Crystal  System  Method  Remark  Ni 2p3/2 BE (vs. E_F, one-point calibration to experiment) [eV]
bare NiSi (010) substrate (Pnma axes, b < a, c)  surface Ni atom (bonded to 6 Si, and to Ti of the adsorbate; 1.5 Å below the adsorbate-free surface's top heavy atom; one of 2 alike) beside intact adsorbed TiI4, coverage = 0.89/nm2  RPBE ΔSCF on r²SCAN+rVV10 geometries  its lab check passed, but had no case like this; the thin slab distorts; the surface is metastable, as it has a lower form; partly dissociated, with a bond stretched by over 18%; its calibration, in a metal, may not carry over; at best metastable, as a reacted form is lower  853.27